Calculated properties

trigonal ordered Cd0.5Zn0.5S0.5Se0.5 in P3m1 (biaxially strained by -1% in the (0001) plane) was studied in DFT (PBEsol), where its average electron effective mass equals 0.08 m₀.
Within LAK, La4Y2O9 in C2/m (+3% biaxial strain in the (001) plane, other dimensions held) is found to have a harmonic mean of the directional hole effective masses of 1.726 m₀.
Within RPBE, orthorhombic Hf2ScKO6 in Amm2 (remark: doubtful) is found to have an average electron effective mass of 2.30 m₀.
Within DFT (PBEsol), MnFePtPd in Cmmm (+1% biaxial strain in the (001) plane) is found to have a net spin moment of 1.81 μ_B/atom.
trigonal Nb2HfCN2 in P-3m1 (lattice fixed to that of TiNb2CN2) was studied in LDA (VWN), where its DOS within ~0.2 eV of EF equals 0.343 states/eV per atom.
hexagonal InB2As3 in P-6m2 (1 GPa) was studied in PBE+D3(BJ), where its volume equals 17.9 Å³/atom.
monoclinic ordered Na2Si0.5Ge0.5O3 in Cm (3 GPa) was studied in DFT (PBE), where its unit-cell parameter a equals 6.154 angstrom, its b equals 10.68 angstrom, its lattice parameter c equals 4.857 angstrom, its density equals 3.003 g/cm^3, its mean nearest-neighbour distance equals 1.879 angstrom and its shortest Na–X distance (X in the first shell) equals 2.261 angstrom.
tetragonal CuGaRbAs2 in P-4m2 (6 GPa) was studied in PET-MAD-S 1.6 (machine-learned potential), where its volume equals 23.3 Å³/atom.